KSrSb [P63/mmc], Ca substituting for K, 1 in 16 | DFT-r2SCAN (remark: doubtful) | substitution energy E_sub: 0.78 eV
S3Sb6Se2Te4 [Cm, No. 8], sheet, 1 layer | rVV10 (remark: doubtful) | ionization energy: 5.31 eV